Computed values

At the DFT (PBEsol) level, Ir3PtPd [R3m] (at a pressure of 2.5 GPa) shows a lattice constant a of 2.723 Å, a lattice constant c of 33.22 Å, a density of 20.50 g/cm³, a mean distance to the nearest neighbour of 2.695 Å and a mean distance from the Pd site to its 12 nearest neighbours of 2.723 Å. According to PET-OMAD-S (machine-learned potential), Sr2PtAuIn12 [I4/mmm] has an elastic constant C44 of 16.11 GPa, a Poisson's ratio (Hill average) of 0.355, a longitudinal speed of sound in a polycrystal of 3.016 km/s, a transverse speed of sound in a polycrystal of 1.431 km/s and an elastic Debye temperature of 162.0 K. At the PBEsol+DMFT level, manganese silicon telluride [P-31c] (at a pressure of 1.5 GPa) (remark: not the ground state) shows a calculated band gap of 0.00 eV. According to r2SCAN+D3(BJ), C20H16Br2 [P-1] ((001) plane strained biaxially by -0.8%) has a calculated smallest direct gap of 3.400 eV. At the DFT (PBEsol) level, Zr3VAu2 [Cm] shows a density of 10.55 g/cm³, a mean distance to the nearest neighbour of 2.822 Å, a lattice constant a of 11.23 Å, a lattice constant b of 3.117 Å, a lattice constant c of 6.690 Å and a β of the conventional cell of 105.0 °. According to vdW-DF3-opt1, Pt2TaTe6 [C2/m] has a density of states within about 0.2 eV of the Fermi level of 0.630 states/eV per atom. At the GFN1-xTB (tight binding) level, Bi4Te4SeS [P2/m] ([010] axis strained uniaxially by -0.75%) (remark: doubtful: it relaxed to a cell whose proportions differ from the given one's by over 8%) shows a volume of 27.8 Å³ per atom. At the DFT (PBEsol) level, NbAg7 [Fm-3m] shows a lowest optical phonon at the zone centre (negative if imaginary) of 62.70 cm⁻¹. According to PET-OMAD-S (machine-learned potential), Zr4N3 [Cmmm] ((001) plane strained biaxially by -1.2%) has an energy relative to the unstrained cell of 4.333 meV/atom and a mean in-plane stress, positive in tension of -4.329 GPa. At the r2SCAN+D3(BJ) level, ScBr2I [C2/m] shows a mean electron effective mass of 1.26 electron masses. According to hybrid DFT (HSE06), Sc3InGaN5 [Imm2] has a calculated band gap of 2.14 eV. At the MACE-MPA-0 (machine-learned potential) level, Nb8Ni3Ru [C2/m] shows a volume of 16.0 Å³ per atom. According to DFT (r2SCAN), CuBSSe [Cc] (at 4 GPa) has a hole mass (harmonic mean over directions) of 0.384 m_e. According to rev-vdW-DF2, C7H8Cl2O4 [C2] (at a pressure of 2 GPa) (remark: doubtful) has a mean electron effective mass of 4.67 electron masses. At the GFN1-xTB (tight binding) level, Pb5STe2Se2 [Imm2] (ε = +1.5% along [010], all other strain components zero) shows an energy relative to the unstrained cell of 5.039 meV/atom and a uniaxial stress, positive in tension of 3.877 GPa. According to PET-OMat-S (machine-learned potential), Ta2Co2Al [P4/mbm] (remark: without LO-TO splitting) has a highest zone-center phonon frequency of 314 cm⁻¹.